{"compound": "Fe1 Ir4(110) slab", "space_group": "I4/m", "system": "terminated by half a layer of Fe over Ir", "method": "DFT (r2SCAN)", "isotropic surface stress f (tensile positive) [N/m]": 2.0}
{"compound": "monoclinic Y2O3", "system": "Y self-interstitial, under the most favorable growth conditions for the defect", "method": "r2SCAN with HSE06 band edges", "defect formation energy at mid-gap [eV]": -0.53}